Simulation summary

Crystal  Symmetry  Method  Lowest Γ-point phonon frequency excluding acoustic modes (imaginary reported as negative) [cm-1]
Sn$_5$PbS$_6$  C2/m  PBEsol  -59.14